First-principles data

* silicon (Si) (P63/mmc), Tl_Si at the (0001) I3 (T2) stacking fault, charge state -1, relative to its bulk site: PBEsol on rescaled r2SCAN geometries (VASP) (remark: not checked against measurements) E_site at d = 1.2 Å from the fault center (hexagonal layer) 0.012 eV, site energy ΔE in a cubic (ABC) stacking environment, 2.0 Å from the central plane of the planar defect 0.071 eV
* Cu (fcc) sigma-3 (112)[1-10] symmetric tilt grain boundary containing Zn, solute swapped for a Cu atom 3.2 Å from the plane of the boundary, one per 0.63 nm² of boundary area: r2SCAN (remark: this method missed its lab check) energy change on moving the solute from a substitutional site in bulk Cu to the segregation site -0.04 eV